Rh3Ir5 (space group P4/mmm) by r2SCAN meta-GGA => E_form -0.02 eV/atom
PuGaSb2 (space group C2221) by r2SCAN meta-GGA => E_form -0.59 eV/atom
Ir3Fe5 (space group No. 123) by r2SCAN meta-GGA => E_form -0.14 eV/atom
BiGa2La5 (space group No. 140) by r2SCAN meta-GGA => E_form -0.71 eV/atom
ZnAlSbTe (space group R3m) by r2SCAN meta-GGA => E_form -0.28 eV/atom
Co3MnGe2 (space group No. 164) by r2SCAN meta-GGA => E_form -0.19 eV/atom
CaAgTl (space group P-6m2) by r2SCAN meta-GGA => E_form -0.35 eV/atom
ZnNi3Ti2 (space group No. 164) by r2SCAN meta-GGA => E_form -0.39 eV/atom
tetragonal sodium niobate (space group No. 127) by r2SCAN meta-GGA => E_form -2.73 eV/atom [expt.: NaNbO3 (rhombic, Pbcm): formation enthalpy = -1325 kJ/mol (298 K)]
θ-alumina (space group No. 12) by r2SCAN meta-GGA => E_form -3.29 eV/atom [expt.: Al2O3 (α, R-3c): formation enthalpy = -1675.7 kJ/mol]
Zn8TeSe7 (space group No. 216) by r2SCAN meta-GGA => E_form -0.80 eV/atom
NiB4 (space group No. 166) by r2SCAN meta-GGA => E_form -0.03 eV/atom